Calculated properties

Sc4AlGaN6 [C2/m] (+0.8% biaxial strain in the (001) plane) was studied in PET-OMat-S (machine-learned potential), where its volume equals 10.9 Å³ per atom.